DFT results

adsorbed HCOOH on alpha-quartz SiO2(0001), 9.7 geminal SiOH/nm² (molecularly adsorbed at 0.70 per nm²) was studied in r2SCAN+rVV10, where its closest H···O hydrogen-bonding contact from adsorbate O-H to the acceptor O equals 1.59 Å, its largest-magnitude change in C-O bond length on adsorption (signed) equals -0.046 Å, its largest-magnitude change in O-H bond length on adsorption (signed) equals 0.043 Å and its largest-magnitude change in C-H bond length on adsorption (signed) equals -0.002 Å.